Calculated properties

DFT-r2SCAN run on (001)-oriented Sn₇Ti₆O₂₆ surface (space group P4̄2₁m, #113) finished: specific surface energy = 1.52 J/m2
DFT-r2SCAN run on PbCs₂Ge (space group I4̄2d, #122) finished: G-modulus = 7 GPa, Young's modulus of elasticity = 17 GPa